{"formula": "bare NiAl(110)", "case": "etch step CHF3(g) → CHF (on 1 Ni) + 2 F (each on 1 Al) (CHF3 breaking its C-F bond), 0.92 nm² cell", "xc": "r2SCAN+rVV10", "remark": "its electronic state is in doubt", "transition-state Bader charge of the reacting Al atom [e]": 1.97, "transition-state Bader charge of the reacting C atom [e]": 1.44, "transition-state Bader charge of the reacting F atom [e]": -0.89}
{"formula": "bare AlN(10-10)", "case": "reaction Mg(C5H5)2(g) → MgC5H5* + C5H5* (dissociative adsorption; MgC5H5 goes to the Al atom and C5H5 to the N atom) at two top atoms that face each other across a trough (bare Al and bare N), 1.23 nm² supercell", "xc": "r2SCAN+rVV10", "remark": "crowded by its periodic images; the saddle covers only part of the step", "transition-state Bader charge of the reacting Al atom [e]": 2.47, "transition-state Bader charge of the reacting N atom [e]": -2.12, "transition-state Bader charge of the reacting Mg atom [e]": 1.67}